Computed values

With PBE, we obtain for PtSn4 (Ccce) (remark: doubtful: it includes the strain energy of another functional's geometry) a ΔHf of -0.26 eV atom⁻¹.
With r2SCAN+D3(BJ), we obtain for a nanosheet of trigonal SbI3 (1 ML) a ΔHf of -0.58 eV atom⁻¹.
Calculations on Ag1 Cu5 I6 (Pm, No. 6) with WC (remark: doubtful: it includes the strain energy of another functional's geometry) yield a ΔHf of -0.24 eV atom⁻¹.
With PBEsol, we obtain for Al4 In1 N6 Sc1 (C2/m, No. 12) a ΔHf of -1.12 eV atom⁻¹.